Relaxed structures from a DFT study of the aqueous cleavage of the Si-C bond of SiF3-CH=CH2 (a cluster model of a low-k film, as made or after a plasma) by water; 3 further explicit waters

They can include metastable forms and fragments. Learned potentials proposed many of the starting structures.

The reactants' complex (2 C, 3 F, 11 H, 4 O and 1 Si atoms, singlet), relaxed in B3LYP-D4 in a continuum of water:
21
pbc="F F F"
C -1.475 -1.731 2.808
C -1.299 -1.25 1.566
Si 0.103 -1.783 0.523
F 0.866 -2.927 1.38
F -0.208 -2.601 -0.821
F 1.322 -0.773 0.269
O 2.054 2.361 -1.106
O -0.253 2.309 0.41
O 0.994 0.545 -2.868
O -0.857 0.009 -0.975
H -2.318 -1.405 3.428
H -0.795 -2.462 3.256
H -2.011 -0.519 1.173
H 2.189 3.253 -1.459
H 1.267 2.432 -0.511
H -0.104 2.06 1.335
H -0.584 1.488 -0.025
H 1.623 -0.183 -2.986
H 1.467 1.207 -2.302
H -1.734 -0.171 -1.346
H -0.247 0.139 -1.75

The products' complex (2 C, 3 F, 11 H, 4 O and 1 Si atoms, singlet), relaxed in B3LYP-D4 in a continuum of water:
21
pbc="F F F"
C 2.274 -1.824 -0.52
C 2.603 -0.709 -1.18
Si -1.879 -0.497 -0.748
F -2.792 -1.773 -0.274
F -0.841 -0.795 0.591
F -2.967 -0.184 -2.008
O -0.923 2.331 1.631
O -2.224 1.014 -0.065
O 0.978 0.713 1.887
O -0.654 -0.732 -1.836
H 2.236 -2.798 -1.021
H 2.032 -1.808 0.547
H 2.642 0.264 -0.68
H -1.421 2.394 2.466
H 0.216 -0.93 -1.447
H 2.848 -0.723 -2.248
H -2.848 1.555 -0.575
H 1.768 0.958 1.378
H 0.531 0.013 1.363
H -0.075 1.734 1.798
H -1.505 1.797 0.942

An intermediate (2 C, 3 F, 11 H, 4 O and 1 Si atoms, singlet), relaxed in B3LYP-D4 in a continuum of water:
21
pbc="F F F"
C -1.194 1.885 -0.564
C 0.062 1.692 -1.003
Si 0.771 0.106 -1.696
F 0.658 -0.205 -3.312
F 2.3 0.837 -1.981
F -0.7 -0.783 -1.488
O 1.52 -1.052 -0.7
O 0.438 -1.511 1.588
O 0.195 0.926 2.382
O -1.89 -1.964 0.626
H -1.528 2.856 -0.181
H -1.94 1.083 -0.571
H 0.742 2.552 -0.961
H 2.476 -0.918 -0.61
H 0.923 -1.388 0.693
H 0.369 -0.565 1.977
H -0.517 -1.776 1.318
H 1.01 1.322 2.732
H 0.029 1.388 1.539
H -2.107 -2.894 0.453
H -1.616 -1.59 -0.242

An intermediate (2 C, 3 F, 11 H, 4 O and 1 Si atoms, singlet), relaxed in B3LYP-D4 in a continuum of water:
21
pbc="F F F"
C -2.901 0.521 -0.406
C -1.973 1.263 0.219
Si -0.179 1.399 -0.249
F -0.289 0.324 -1.578
F 0.194 2.409 1.062
F 0.326 2.571 -1.285
O 2.24 0.65 2.624
O 1.616 -2.008 -0.394
O -0.656 -2.383 -1.825
O 1.028 0.316 0.383
H -2.664 -0.089 -1.283
H -3.943 0.493 -0.064
H -2.295 1.845 1.092
H 2.81 -0.113 2.814
H 2.838 1.416 2.62
H 2.376 -2.028 -0.997
H 0.837 -2.306 -0.932
H -1.392 -2.73 -1.298
H -0.749 -1.41 -1.783
H 1.504 0.488 1.271
H 1.273 -0.628 0.007

The products' complex (2 C, 3 F, 11 H, 4 O and 1 Si atoms, singlet), relaxed in B3LYP-D4 in a continuum of water:
21
pbc="F F F"
C -0.535 -0.797 2.253
C 0.741 -1.166 2.409
Si 0.545 -0.723 -1.863
F 1.253 -0.517 -3.323
F 2.009 -0.381 -1.096
F -0.954 -0.896 -2.594
O 0.943 1.855 0.914
O 0.432 -2.232 -1.197
O -2.53 1.409 -1.184
O -0.086 0.69 -1.089
H -1.032 -0.853 1.279
H -1.133 -0.425 3.091
H 1.239 -1.114 3.383
H 1.887 2.071 0.831
H 0.394 1.177 -0.313
H 1.335 -1.541 1.569
H 1.174 -2.473 -0.623
H -2.645 2.291 -0.794
H -2.86 1.493 -2.094
H 0.897 1.162 1.6
H -1.073 0.971 -1.157

The products' complex (2 C, 3 F, 11 H, 4 O and 1 Si atoms, singlet), relaxed in B3LYP-D4 in a continuum of water:
21
pbc="F F F"
C -0.518 -0.836 2.255
C 0.747 -1.253 2.376
Si 0.541 -0.614 -1.867
F 1.34 -0.381 -3.274
F 1.976 -0.399 -1.007
F -0.921 -0.66 -2.686
O 0.993 1.827 1.013
O 0.302 -2.146 -1.289
O -2.418 1.729 -1.186
O -0.054 0.791 -1.05
H -1.036 -0.851 1.29
H -1.086 -0.463 3.114
H 1.267 -1.241 3.34
H 1.938 2.035 0.928
H 0.428 1.223 -0.244
H 1.31 -1.628 1.516
H 0.995 -2.461 -0.69
H -2.648 2.036 -2.079
H -3.088 1.058 -0.972
H 0.947 1.097 1.658
H -1.018 1.137 -1.147
